Computed values

MS0 gives a Hf-for-Sc substitution in cubic intermetallic ScTiMn4 (space group F-43m) (on 1 of 4 sublattice sites) (remark: doubtful) an electronic DOS in a window of about ±0.4 eV centered on the Fermi energy of 0.532 states/eV per atom, a near-EF spin polarization of -4.54 %, a net spin magnetisation per cell of 14.03 Bohr magnetons and a largest local magnetic moment (spin contribution) of 1.292 Bohr magnetons.

N12 gives CsKIn2I4 (space group P2/m) a theoretical largest spacing between adjacent energy levels near the Fermi level of 2.343 eV and a theoretical electronic gap between occupied and empty levels of 2.343 eV.

LDA gives Zn substituting for Al (site 1 of 2) in TiCoAl (space group P63/mmc) (1 in 12) (remark: doubtful: it includes the strain energy of another functional's geometry) a substitution energy of 0.47 eV.

PBEsol gives a neutral Ga-site vacancy in hexagonal intermetallic BaZnGa (space group P6_3/mmc) (24-atom supercell) an electronic DOS in a window of about ±0.4 eV centered on the Fermi energy of 0.828 states/eV per atom.

HSE06 gives a Si-for-P substitution (site 1 of 2) in monoclinic Ga3Al2P2As3 (space group Cm) (on 1 of 6 sublattice sites) a theoretical largest spacing between adjacent energy levels near the Fermi level of 1.859 eV and a theoretical electronic gap between occupied and empty levels of 0.000 eV.

r²SCAN+SOC predicts that the (001) surface of cubic SrRhAs (strontium rhodium arsenide) (space group P2_13) (6.5-Å-thick slab) has a surface energy of 1.06 J/m^2.

r2SCAN predicts that triclinic RaI4 (radium iodide) (space group P-1) has a lattice parameter a of 5.943 Å, a cell parameter along the b axis of 8.860 Å and a c of 9.369 Å.

r²SCAN+rVV10 gives a W-for-vanadium substitution in orthorhombic MgVO3 (magnesium vanadium oxide) (space group Cmcm) (on 1 of 8 sublattice sites) a net spin magnetisation per cell of 7 Bohr magnetons and a largest local magnetic moment (spin contribution) of 0.800 Bohr magnetons.